Calculations on an O atom (neighbours Zn at 2.06 Å (which has 4 O), In at 2.07 Å (4 O), In at 2.09 Å (5 O)) in a-InGaZnO4 (low density, 4.75 g/cc) (defect-free, melt-quenched sample 4, broadened by 1 eV, energy scale aligned to the experimental peak of ZnO) with r2SCAN with a full core hole (remark: not checked against measurements; a learned potential made the glass) yield an O K-edge σ_abs at peak 1 of 4 of 0.87 Mb, a σ_peak (O K-edge, 2nd of 4 peaks) of 0.50 Mb, an O K-edge NEXAFS cross section at the 3rd of 4 maxima of 0.64 Mb and a σ_abs at the 4th of 4 O K-edge maxima of 0.50 Mb.